| Crystal | Symmetry | Case | Functional | Result |
|---|---|---|---|---|
| CoNiSbI | #156 | - | rev-vdW-DF2 | mass density 6.779 g/cm³; average nearest-neighbor distance 2.535 Å; a-axis lattice constant 3.741 Å; cell length c 7.403 Å; ⟨d⟩ from the Sb site to its 4 NNs 2.553 Å |
| Cs₂CdPbBr₆ | #123 | - | PBEsol | calculated E_g^dir 1.856 eV |
| In2Ga2AlN5 | Imm2 | +2% biaxial strain in the (001) plane | LDA | hole effective mass m_h* harmonically averaged over directions 0.270 mₑ |
| ordered Sn₀.₅Ge₀.₅O | #31 | - | rev-vdW-DF2 | calculated band gap E_g 1.60 eV |